double perovskite La2CoPtO6 | r2SCAN+U | rms vibrational amplitude of lanthanum along a single axis at T = 298 K: 0.076 angstrom | rms vibrational amplitude of cobalt along a single axis at T = 298 K: 0.071 angstrom | rms vibrational amplitude of platinum along a single axis at T = 298 K: 0.057 angstrom | rms vibrational amplitude of oxygen along a single axis at T = 298 K: 0.087 angstrom
CoNi3Si8 (space group No. 221) | r2SCAN | rms vibrational amplitude of cobalt along a single axis at T = 298 K: 0.059 angstrom | rms vibrational amplitude of nickel along a single axis at T = 298 K: 0.063 angstrom | rms vibrational amplitude of silicon along a single axis at T = 298 K: 0.065 angstrom
Y2C electride | r2SCAN+rVV10 | rms vibrational amplitude of yttrium along a single axis at T = 298 K: 0.076 angstrom | rms vibrational amplitude of carbon along a single axis at T = 298 K: 0.086 angstrom
Li2SiO3 (space group No. 36) | r2SCAN | rms vibrational amplitude of lithium along a single axis at T = 298 K: 0.106 angstrom | rms vibrational amplitude of silicon along a single axis at T = 298 K: 0.066 angstrom | rms vibrational amplitude of oxygen along a single axis at T = 298 K: 0.084 angstrom